When the BC(a) → B(a) + C(a) bond-breaking step on the Ir(111) slab is calculated with r2SCAN+rVV10//rev-vdW-DF2 (remark: the same calculation in rev-vdW-DF2 missed its lab check), the activation barrier from the adsorbed reactant is 0.95 eV.
When an O atom (neighbours Ga at 1.81 Å (which has 4 O), In at 2.11 Å (5 O), In at 2.34 Å (5 O); 2.06 Å from the defect) at an O vacancy (charge +2; the missing O was bonded to 1 In, 1 Ga and 1 Zn; nearest metals Zn at 1.7 Å, Ga at 2.0 Å, In at 2.3 Å, Ga at 2.6 Å and Ga at 2.8 Å) in amorphous InGaZnO_x (In/Ga/Zn molar ratio 1/3/2) is calculated with r2SCAN with a full core hole (remark: such values missed their lab check; a learned potential made the glass), the shift of the onset of the O K-edge absorption (relative to the same atom without the defect) is -0.01 eV and the shift of the centroid of the O K-edge absorption (relative to the same atom without the defect) is -0.20 eV.
When the intermediate in the aqueous oxidation of the Si-Si bond of SiH2(OH)-Si(SiH3)(GeH3)2 (a cluster model of SiGe) by HO2⁻ (3 further explicit waters, etchant at 1 mol/L, multistep oxidation; at this point: adduct) is calculated with B3LYP-D4/C-PCM, the Si-Si distance (bond to the leaving group) is 2.384 Å.
When Al(N(CH₃)₃)* dissociating to Al* + N(CH₃)₃* on NiAl(110) terminated by both Al and Ni is calculated with harmonic transition-state theory on rev-vdW-DF2 (remark: this method missed its lab check on barriers), the log10 of the forward rate constant in s⁻¹ (200 °C) is 4.0, the log10 of the forward rate constant in s⁻¹ (300 °C) is 5.7, the log10 of the forward rate constant in s⁻¹ (400 °C) is 6.9 and the log10 of the backward rate constant in s⁻¹ (300 °C, per site at unit coverages) is 8.9.
When h-BN-like GaN with 8.33% Y substitution on the cation sublattice, layers constrained to be planar (epitaxially strained to the (0001) plane of the wurtzite phase at +2% biaxial strain, single Ga₄₄Y₄N₄₈ SQS) is calculated with r2SCAN+rVV10 (remark: not checked against measurements), the energy relative to the wurtzite film is 416.5 meV per formula unit.
When an O atom (bonded to 1 Ga and 3 Zn; 3.61 Å from the defect) at an O vacancy holding one H (charge -1; as H on metal; the missing O was bonded to 1 Ga and 2 Zn; nearest metals Ga at 1.5 Å, Zn at 1.7 Å, Zn at 1.8 Å, Zn at 2.7 Å and Ga at 3.3 Å) in amorphous In-Ga-Zn oxide (In:Ga:Zn = 1:3:6) is calculated with r2SCAN (remark: not checked against measurements; a learned potential made the glass; metals trap two of the electrons, and in HSE06 such forms are almost never as stable as charge +1; without the cell's charged background, about 0.2 eV higher per unit of positive charge; with the core hole its sign may differ), the initial-state O 1s binding-energy shift (relative to its element's mean in the defect-free film) is -0.23 eV and the initial-state O 1s binding-energy shift (relative to the same atom without the defect) is -0.06 eV.
We ran PBEsol ΔSCF on r2SCAN+rVV10 geometries on a Hf atom (in C13H17HfO; bonded to O and 10 C, and to Si of the surface) of the adsorbed product of the step Si-H* + Hf(MeCp)2Me(OMe) → Si-Hf(MeCp)2(OMe)* + CH4 on 2×1-reconstructed Si(100) slab with both atoms of every dimer singly H-terminated (at a coverage of 0.85/nm²) (remark: its lab check passed, but had no case like this; its calibration, in a metal, may not carry over; the product may have lower forms; less sure for a transition metal in a compound) and found that its core-level Hf 4f7/2 binding energy (from the vacuum level of the adsorbate-free surface, calibrated to one measured line) is 20.25 eV.
When the band of the O-H stretch of hydrogen-bonded OH bonded to two Hf (2 modes per cell) at the reacting site before the step O-H* + HfCl4 → O-HfCl3* + HCl on hydroxylated monoclinic HfO2(-111), with 2.3 terminal OH and 2.3 bridging OH per nm² (1.3 nm² cell) is calculated with r2SCAN+rVV10 (remark: such values missed their lab check in r2SCAN+rVV10), the harmonic wavenumber (intensity-weighted mean) is 3113 cm-1 and the harmonic wavenumber with D in place of H is 2271 cm-1.
We ran PBE0-D3(BJ)//ωB97X-D3(BJ) on MoOF₄ + SiH₄ → MoH(SiH₃O)F₄ (addition, gas phase) (remark: not checked against measurements) and found that its activation enthalpy at 298 K (from separated reactants, singlet path) is 129.1 kJ/mol.
When Pt₃Zr₅ (P6₃/mcm, no. 193) (r2SCAN-relaxed structure) is calculated with r2SCAN, the mean Fermi velocity is 2.57 ×10⁵ m/s.
When an In atom (bonded to 4 O; to 5 O without the defect; 2.06 Å from the defect) at an O vacancy (charge 0; the missing O was bonded to 3 In; nearest metals In at 1.7 Å, In at 1.8 Å, In at 2.1 Å, Zn at 3.1 Å and In at 3.2 Å) in amorphous InGaZnO4 is calculated with LAK on r2SCAN geometries (remark: such values missed their lab check, which had only other elements; a learned potential made the glass), the quadrupole coupling C_Q of ¹¹⁵In is 184 MHz.
We ran r2SCAN on yttrium incorporated on the lanthanum sublattice in hexagonal lanthana (P3̄m1, no. 164) (charge-state-specific ground-state geometry) (remark: not checked against measurements) and found that its relaxation volume (charge 0) is -7.2 Å³, its slope of the formation energy with tensile biaxial strain in the (001) plane (charge 0) is 72 meV/% and its slope of the formation energy with tensile strain under uniaxial stress along [100] (charge 0) is 14 meV/%.
When Heusler AlScNi₂ is calculated with HSE06 (remark: not checked against measurements; this method has a lower state, which isn't used), the Fermi surface area summed over both spins is 34.8 Å⁻², the mean Fermi velocity is 6.93 ×10⁵ m/s and the density of states at the Fermi level is 0.433 states/(eV atom).
We ran r2SCAN on Sn at the Σ19 (116)[11̄0] STGB in bcc Mo (one segregated atom for every 0.61 nm² of boundary) (remark: this method missed its lab check) and found that its segregation energy from a substitutional site in bulk Mo (negative if bound) (most stable site) is -1.16 eV.
We ran PBEsol (partly with r2SCAN force constants) + T-matrix and Boltzmann transport on interstitial Li in α-Al2O3 (R-3c) (charge +1, no free-carrier scattering, averaged over directions) (remark: the same calculation in r2SCAN missed its lab check on dopants that give free carriers; the defect's scattering is probably a little low) and found that its threshold defect concentration (lowering the lattice thermal conductivity at 300 K by 10%) is 1.4e+20 cm⁻³.
When the reaction CH₃C(CH)CHC(CH₂)CH₃* + O* → CH₃C(C)CHC(CH₂)CH₃* + OH* on the Ru(0001) surface is calculated with rev-vdW-DF2 (remark: not checked against measurements), the reaction energy (each species adsorbed separately) is 0.31 eV.